Calculated properties

Q: What does r2SCAN+SOC give for Zr4CuIn3 (space group P4/mmm, tetragonal)?
A: The density of states N(E) averaged over approximately EF ± 0.2 eV is 0.559 states/eV per atom.

Task: estimate the DFT-HSE06 result for VRh8 (space group I4/mmm) (at 6 GPa) (remark: doubtful: the average over energy may be far from the value at the Fermi level itself, and can even change the other way).
Answer: density of states N(E) averaged over approximately EF ± 0.2 eV 0.664 states/eV per atom

Q: What does mBEEF give for Fe3Pt2 (space group P-3m1)?
A: The density of states N(E) averaged over approximately EF ± 0.2 eV is 0.698 states/eV per atom, the spin polarization P close to the Fermi level is -59.44 % and the max. atomic spin moment ms is 3.289 μB.

Q: What does r2SCAN+D3(BJ) give for NiV2S6 (space group C2/m, monoclinic)?
A: The density of states N(E) averaged over approximately EF ± 0.2 eV is 0.570 states/eV per atom.

Task: estimate the WC result for A15 Nb3Sn (space group Pm-3n, cubic) (ε_biax = +2% in the (001) plane).
Answer: density of states N(E) averaged over approximately EF ± 0.2 eV 1.303 states/eV per atom

Task: estimate the r2SCAN+rVV10 result for W2B3 (space group Cmcm) (on the lattice of Cr2B3).
Answer: density of states N(E) averaged over approximately EF ± 0.2 eV 0.295 states/eV per atom

Task: estimate the DFT-PBEsol result for Zr2MoGe2 (space group P4/mbm, tetragonal).
Answer: density of states N(E) averaged over approximately EF ± 0.2 eV 0.334 states/eV per atom

Task: estimate the DFT (LDA) result for PdNiGe (space group P4/nmm, tetragonal).
Answer: density of states N(E) averaged over approximately EF ± 0.2 eV 0.158 states/eV per atom

Q: What does DFT-r2SCAN give for Fe3B2 (space group P4/mbm, tetragonal) (at p = 1.5 GPa)?
A: The density of states N(E) averaged over approximately EF ± 0.2 eV is 0.415 states/eV per atom, the spin polarization P close to the Fermi level is -23.87 % and the max. atomic spin moment ms is 2.569 μB.

Task: estimate the SCAN result for Pt4GeSi (space group P4/mmm, tetragonal).
Answer: density of states N(E) averaged over approximately EF ± 0.2 eV 0.261 states/eV per atom

Task: estimate the MVS result for Sn5Pb3Si2 (space group Imm2, orthorhombic) (ε_biax = -1.5% in the (010) plane).
Answer: density of states N(E) averaged over approximately EF ± 0.2 eV 0.052 states/eV per atom

Task: estimate the vdW-DF-C09 result for HfMoCN (space group P3m1, trigonal).
Answer: density of states N(E) averaged over approximately EF ± 0.2 eV 0.380 states/eV per atom